the reaction CH2CHCHCHCHCHCC* → CHCHCHCC* + CH2CHCH* on Cu(111) was studied in harmonic transition-state theory on rev-vdW-DF2 (remark: this method missed its lab check on barriers), where its 200 °C forward rate constant, log10(k/s⁻¹) equals -4.5, its 300 °C forward rate constant, log10(k/s⁻¹) equals -1.5, its 400 °C forward rate constant, log10(k/s⁻¹) equals 0.5 and its log10 of the reverse rate coefficient in s⁻¹ per surface site at 300 °C, for unit coverages of the reacting species equals 10.0.